Simulation summary

At the PBEsol level, HgZnK8P2As2 (No. 6) shows a mean distance from Hg to its 2 nearest neighbours of 2.431 Å and a mean distance from Zn to its 2 nearest neighbours of 2.251 Å.